PdAsSe (P2₁3), structure optimized with r2SCAN by HSE06 + Boltzmann transport with a constant mean free path (remark: not checked against measurements) → orbital MR (B ⊥ I, Bλ = 100 T nm, three-axis average) 1.8 %, orbital MR (B ⊥ I, Bλ = 1000 T nm, three-axis average) 53 %, longitudinal orbital MR (three-axis average, field × mean free path = 100 T nm) 0.62 %, longitudinal orbital MR (three-axis average, field × mean free path = 1000 T nm) 15 %
LaPtIn (P-62m), r2SCAN structure by LAK + Boltzmann transport with a constant mean free path (remark: not checked against measurements) → orbital MR (B ⊥ I, Bλ = 100 T nm, three-axis average) 2.6 %, orbital MR (B ⊥ I, Bλ = 1000 T nm, three-axis average) 67 %, longitudinal orbital MR (three-axis average, field × mean free path = 100 T nm) 1.5 %, longitudinal orbital MR (three-axis average, field × mean free path = 1000 T nm) 25 %
Ti3AuH3 (Pm-3n), r2SCAN structure by PBEsol + Boltzmann transport with a constant mean free path (remark: not checked against measurements) → orbital MR (B ⊥ I, Bλ = 100 T nm, three-axis average) 2.0 %, orbital MR (B ⊥ I, Bλ = 1000 T nm, three-axis average) 39 %, longitudinal orbital MR (three-axis average, field × mean free path = 100 T nm) 0.42 %, longitudinal orbital MR (three-axis average, field × mean free path = 1000 T nm) 4.4 %
GaNi₂Mg₃ (Fd3̄m), structure optimized with r2SCAN by LAK + Boltzmann transport with a constant mean free path (remark: not checked against measurements) → orbital MR (B ⊥ I, Bλ = 100 T nm, three-axis average) 6.5 %, orbital MR (B ⊥ I, Bλ = 1000 T nm, three-axis average) 92 %, longitudinal orbital MR (three-axis average, field × mean free path = 100 T nm) 4.0 %, longitudinal orbital MR (three-axis average, field × mean free path = 1000 T nm) 38 %
A15 Mo3Os (Pm-3n), r2SCAN structure by r²SCAN + spin-orbit coupling + Boltzmann transport with a constant mean free path (remark: not checked against measurements) → orbital MR (B ⊥ I, Bλ = 100 T nm, three-axis average) 3.2 %, orbital MR (B ⊥ I, Bλ = 1000 T nm, three-axis average) 78 %, longitudinal orbital MR (three-axis average, field × mean free path = 100 T nm) 0.94 %, longitudinal orbital MR (three-axis average, field × mean free path = 1000 T nm) 16 %
C15 Ir₂Sc (Fd3̄m), structure optimized with r2SCAN by PBEsol + Boltzmann transport with a constant mean free path (remark: not checked against measurements; the lattice has imaginary phonons at 295 K in one or more functionals) → orbital MR (B ⊥ I, Bλ = 100 T nm, three-axis average) 4.6 %, orbital MR (B ⊥ I, Bλ = 1000 T nm, three-axis average) 94 %, longitudinal orbital MR (three-axis average, field × mean free path = 100 T nm) 1.4 %, longitudinal orbital MR (three-axis average, field × mean free path = 1000 T nm) 17 %
L12 LaTl3 (Pm-3m), r2SCAN structure by LAK + Boltzmann transport with a constant mean free path (remark: not checked against measurements) → orbital MR (B ⊥ I, Bλ = 100 T nm, three-axis average) 3.9 %, orbital MR (B ⊥ I, Bλ = 1000 T nm, three-axis average) 62 %, longitudinal orbital MR (three-axis average, field × mean free path = 100 T nm) 2.2 %, longitudinal orbital MR (three-axis average, field × mean free path = 1000 T nm) 32 %
Y₅Si₃C (P6₃/mcm), structure optimized with r2SCAN by PBEsol + Boltzmann transport with a constant mean free path (remark: not checked against measurements) → orbital MR (B ⊥ I, Bλ = 100 T nm, three-axis average) 2.8 %, orbital MR (B ⊥ I, Bλ = 1000 T nm, three-axis average) 48 %, longitudinal orbital MR (three-axis average, field × mean free path = 100 T nm) 1.3 %, longitudinal orbital MR (three-axis average, field × mean free path = 1000 T nm) 19 %
GaAu (Pnma), structure optimized with r2SCAN, axes chosen so that c > a > b by PBEsol + Boltzmann transport with a constant mean free path (remark: not checked against measurements) → orbital MR (B ⊥ I, Bλ = 100 T nm, three-axis average) 1.9 %, orbital MR (B ⊥ I, Bλ = 1000 T nm, three-axis average) 44 %, longitudinal orbital MR (three-axis average, field × mean free path = 100 T nm) 0.85 %, longitudinal orbital MR (three-axis average, field × mean free path = 1000 T nm) 16 %
CaRh3B2 (P6/mmm), r2SCAN structure by LAK + Boltzmann transport with a constant mean free path (remark: not checked against measurements) → orbital MR (B ⊥ I, Bλ = 100 T nm, three-axis average) 1.7 %, orbital MR (B ⊥ I, Bλ = 1000 T nm, three-axis average) 47 %, longitudinal orbital MR (three-axis average, field × mean free path = 100 T nm) 0.33 %, longitudinal orbital MR (three-axis average, field × mean free path = 1000 T nm) 8.9 %
Al₂Zn₂Ca (I4/mmm), structure optimized with r2SCAN by HSE06 + Boltzmann transport with a constant mean free path (remark: not checked against measurements) → orbital MR (B ⊥ I, Bλ = 100 T nm, three-axis average) 1.3 %, orbital MR (B ⊥ I, Bλ = 1000 T nm, three-axis average) 33 %, longitudinal orbital MR (three-axis average, field × mean free path = 100 T nm) 0.68 %, longitudinal orbital MR (three-axis average, field × mean free path = 1000 T nm) 13 %
strontium disilicide (SrSi₂) (P4₃32), structure optimized with r2SCAN by r²SCAN + spin-orbit coupling + Boltzmann transport with a constant mean free path (remark: not checked against measurements; its Fermi surface is small, so slight doping could change this greatly; it has a gap, or nearly one, in some functional, so may be no metal) → orbital MR (B ⊥ I, Bλ = 100 T nm, three-axis average) 5.5 %, orbital MR (B ⊥ I, Bλ = 1000 T nm, three-axis average) 190 %, longitudinal orbital MR (three-axis average, field × mean free path = 100 T nm) 0.72 %, longitudinal orbital MR (three-axis average, field × mean free path = 1000 T nm) 6.0 %
sodium thallide (NaTl) (P6₃/mmc), structure optimized with r2SCAN by r²SCAN + Boltzmann transport with a constant mean free path (remark: not checked against measurements) → orbital MR (B ⊥ I, Bλ = 100 T nm, three-axis average) 3.3 %, orbital MR (B ⊥ I, Bλ = 1000 T nm, three-axis average) 97 %, longitudinal orbital MR (three-axis average, field × mean free path = 100 T nm) 0.69 %, longitudinal orbital MR (three-axis average, field × mean free path = 1000 T nm) 7.3 %
MoRhP (Pnma), r2SCAN structure, axes b < a < c by r²SCAN + spin-orbit coupling + Boltzmann transport with a constant mean free path (remark: not checked against measurements) → orbital MR (B ⊥ I, Bλ = 100 T nm, three-axis average) 2.5 %, orbital MR (B ⊥ I, Bλ = 1000 T nm, three-axis average) 72 %, longitudinal orbital MR (three-axis average, field × mean free path = 100 T nm) 0.75 %, longitudinal orbital MR (three-axis average, field × mean free path = 1000 T nm) 18 %
r-Al₂Ti, structure optimized with r2SCAN by LAK + Boltzmann transport with a constant mean free path (remark: not checked against measurements) → orbital MR (B ⊥ I, Bλ = 100 T nm, three-axis average) 2.1 %, orbital MR (B ⊥ I, Bλ = 1000 T nm, three-axis average) 53 %, longitudinal orbital MR (three-axis average, field × mean free path = 100 T nm) 1.0 %, longitudinal orbital MR (three-axis average, field × mean free path = 1000 T nm) 27 %
Ta6Ga5 (P63/mmc), r2SCAN structure by HSE06 + Boltzmann transport with a constant mean free path (remark: not checked against measurements) → orbital MR (B ⊥ I, Bλ = 100 T nm, three-axis average) 2.4 %, orbital MR (B ⊥ I, Bλ = 1000 T nm, three-axis average) 57 %, longitudinal orbital MR (three-axis average, field × mean free path = 100 T nm) 1.4 %, longitudinal orbital MR (three-axis average, field × mean free path = 1000 T nm) 23 %
La3GaBr3 (Pm-3m), r2SCAN structure by PBEsol + Boltzmann transport with a constant mean free path (remark: not checked against measurements; without dispersion, so weakly bound layers or chains may lie too far apart) → orbital MR (B ⊥ I, Bλ = 100 T nm, three-axis average) 1.4 %, orbital MR (B ⊥ I, Bλ = 1000 T nm, three-axis average) 41 %, longitudinal orbital MR (three-axis average, field × mean free path = 100 T nm) 0.40 %, longitudinal orbital MR (three-axis average, field × mean free path = 1000 T nm) 3.9 %
Ni₂W₃N (P4₁32), structure optimized with r2SCAN by HSE06 + Boltzmann transport with a constant mean free path (remark: not checked against measurements) → orbital MR (B ⊥ I, Bλ = 100 T nm, three-axis average) 2.3 %, orbital MR (B ⊥ I, Bλ = 1000 T nm, three-axis average) 76 %, longitudinal orbital MR (three-axis average, field × mean free path = 100 T nm) 1.8 %, longitudinal orbital MR (three-axis average, field × mean free path = 1000 T nm) 30 %
Sn₅La₃ (Cmcm), structure optimized with r2SCAN, axes chosen so that c > a > b by LAK + Boltzmann transport with a constant mean free path (remark: not checked against measurements) → orbital MR (B ⊥ I, Bλ = 100 T nm, three-axis average) 4.8 %, orbital MR (B ⊥ I, Bλ = 1000 T nm, three-axis average) 87 %, longitudinal orbital MR (three-axis average, field × mean free path = 100 T nm) 2.8 %, longitudinal orbital MR (three-axis average, field × mean free path = 1000 T nm) 39 %
La2MgNi2 (P4/mbm), r2SCAN structure by LAK + Boltzmann transport with a constant mean free path (remark: not checked against measurements) → orbital MR (B ⊥ I, Bλ = 100 T nm, three-axis average) 2.1 %, orbital MR (B ⊥ I, Bλ = 1000 T nm, three-axis average) 46 %, longitudinal orbital MR (three-axis average, field × mean free path = 100 T nm) 1.2 %, longitudinal orbital MR (three-axis average, field × mean free path = 1000 T nm) 25 %
SnAuCa (Imm2), r2SCAN-relaxed structure, a < b < c by r²SCAN + spin-orbit coupling + Boltzmann transport with a constant mean free path (remark: not checked against measurements) → orbital MR (B ⊥ I, Bλ = 100 T nm, three-axis average) 1.3 %, orbital MR (B ⊥ I, Bλ = 1000 T nm, three-axis average) 34 %, longitudinal orbital MR (three-axis average, field × mean free path = 100 T nm) 0.34 %, longitudinal orbital MR (three-axis average, field × mean free path = 1000 T nm) 6.3 %
Pt2In3 (P-3m1), r2SCAN structure by PBEsol + Boltzmann transport with a constant mean free path (remark: not checked against measurements) → orbital MR (B ⊥ I, Bλ = 100 T nm, three-axis average) 1.0 %, orbital MR (B ⊥ I, Bλ = 1000 T nm, three-axis average) 31 %, longitudinal orbital MR (three-axis average, field × mean free path = 100 T nm) 0.52 %, longitudinal orbital MR (three-axis average, field × mean free path = 1000 T nm) 12 %
Bi₂Pd₃S₂ (I2₁3), structure optimized with r2SCAN by LAK + Boltzmann transport with a constant mean free path (remark: not checked against measurements) → orbital MR (B ⊥ I, Bλ = 100 T nm, three-axis average) 0.94 %, orbital MR (B ⊥ I, Bλ = 1000 T nm, three-axis average) 42 %, longitudinal orbital MR (three-axis average, field × mean free path = 100 T nm) 0.51 %, longitudinal orbital MR (three-axis average, field × mean free path = 1000 T nm) 19 %
In₈IrLa₂ (P4/mmm), structure optimized with r2SCAN by r²SCAN + spin-orbit coupling + Boltzmann transport with a constant mean free path (remark: not checked against measurements) → orbital MR (B ⊥ I, Bλ = 100 T nm, three-axis average) 3.5 %, orbital MR (B ⊥ I, Bλ = 1000 T nm, three-axis average) 75 %, longitudinal orbital MR (three-axis average, field × mean free path = 100 T nm) 1.8 %, longitudinal orbital MR (three-axis average, field × mean free path = 1000 T nm) 24 %
LaPdPb (P-62m), r2SCAN structure by LAK + Boltzmann transport with a constant mean free path (remark: not checked against measurements) → orbital MR (B ⊥ I, Bλ = 100 T nm, three-axis average) 0.94 %, orbital MR (B ⊥ I, Bλ = 1000 T nm, three-axis average) 49 %, longitudinal orbital MR (three-axis average, field × mean free path = 100 T nm) 0.14 %, longitudinal orbital MR (three-axis average, field × mean free path = 1000 T nm) 3.0 %
Ir₂Mg (P6₃/mmc), structure optimized with r2SCAN by PBEsol + Boltzmann transport with a constant mean free path (remark: not checked against measurements) → orbital MR (B ⊥ I, Bλ = 100 T nm, three-axis average) 2.6 %, orbital MR (B ⊥ I, Bλ = 1000 T nm, three-axis average) 44 %, longitudinal orbital MR (three-axis average, field × mean free path = 100 T nm) 1.1 %, longitudinal orbital MR (three-axis average, field × mean free path = 1000 T nm) 15 %
AlHfAu₂ (Fm3̄m), structure optimized with r2SCAN by r²SCAN + Boltzmann transport with a constant mean free path (remark: not checked against measurements; the lattice has imaginary phonons at 295 K in one or more functionals) → orbital MR (B ⊥ I, Bλ = 100 T nm, three-axis average) 0.48 %, orbital MR (B ⊥ I, Bλ = 1000 T nm, three-axis average) 7.4 %, longitudinal orbital MR (three-axis average, field × mean free path = 100 T nm) 0.31 %, longitudinal orbital MR (three-axis average, field × mean free path = 1000 T nm) 5.9 %
GaAu₂ (Cmc2₁), crystal structure from r2SCAN, cell edges a, c, b in order of increasing length by HSE06 + Boltzmann transport with a constant mean free path (remark: not checked against measurements) → orbital MR (B ⊥ I, Bλ = 100 T nm, three-axis average) 3.8 %, orbital MR (B ⊥ I, Bλ = 1000 T nm, three-axis average) 96 %, longitudinal orbital MR (three-axis average, field × mean free path = 100 T nm) 1.8 %, longitudinal orbital MR (three-axis average, field × mean free path = 1000 T nm) 31 %
CoNbSi (Pnma), structure optimized with r2SCAN, axes chosen so that c > a > b by r²SCAN + Boltzmann transport with a constant mean free path (remark: not checked against measurements) → orbital MR (B ⊥ I, Bλ = 100 T nm, three-axis average) 2.1 %, orbital MR (B ⊥ I, Bλ = 1000 T nm, three-axis average) 72 %, longitudinal orbital MR (three-axis average, field × mean free path = 100 T nm) 0.92 %, longitudinal orbital MR (three-axis average, field × mean free path = 1000 T nm) 21 %
Al₅La₄Br₂ (Cmmm), crystal structure from r2SCAN, cell edges c, a, b in order of increasing length by r²SCAN + Boltzmann transport with a constant mean free path (remark: not checked against measurements) → orbital MR (B ⊥ I, Bλ = 100 T nm, three-axis average) 3.8 %, orbital MR (B ⊥ I, Bλ = 1000 T nm, three-axis average) 85 %, longitudinal orbital MR (three-axis average, field × mean free path = 100 T nm) 1.8 %, longitudinal orbital MR (three-axis average, field × mean free path = 1000 T nm) 28 %
MgAgAs-type PbAuY, structure optimized with r2SCAN by r²SCAN + spin-orbit coupling + Boltzmann transport with a constant mean free path (remark: not checked against measurements; its Fermi surface is small, so slight doping could change this greatly; it has a gap, or nearly one, in some functional, so may be no metal) → orbital MR (B ⊥ I, Bλ = 100 T nm, three-axis average) 5.6 %, orbital MR (B ⊥ I, Bλ = 1000 T nm, three-axis average) 160 %, longitudinal orbital MR (three-axis average, field × mean free path = 100 T nm) 0.48 %, longitudinal orbital MR (three-axis average, field × mean free path = 1000 T nm) 3.3 %
GaAu₂Mg (P6₃/mmc), structure optimized with r2SCAN by r²SCAN + spin-orbit coupling + Boltzmann transport with a constant mean free path (remark: not checked against measurements) → orbital MR (B ⊥ I, Bλ = 100 T nm, three-axis average) 1.6 %, orbital MR (B ⊥ I, Bλ = 1000 T nm, three-axis average) 46 %, longitudinal orbital MR (three-axis average, field × mean free path = 100 T nm) 0.48 %, longitudinal orbital MR (three-axis average, field × mean free path = 1000 T nm) 10 %